Task: estimate the r²SCAN result for rutile-like Co(dca)2.
Answer: electron density of states mass 2.6 m_e, effective density of conduction states at 300 K 1e+20 per cm³, distance to the next conduction band of its spin 0.09 eV, distance to the conduction bottom of the other spin 2.83 eV, hole mass 5.8 m_e and hole density of states mass 8.8 m_e

Task: estimate the r2SCAN+rVV10 result for C12H11F3N6 [P-1].
Answer: electron density of states mass 13 m_e, effective density of conduction states at 300 K 1.2e+21 per cm³, distance to the next conduction band 0.01 eV, hole density of states mass 19 m_e, effective density of valence states at 300 K 2.1e+21 per cm³ and distance to the next valence band 0.00 eV